Computed values

When Rb3P7 in P-3 is calculated with r2SCAN+rVV10, the volume is 33 A^3/atom.
When Zr15Co13Bi15 in R3m is calculated with r2SCAN, the volume is 20 A^3/atom.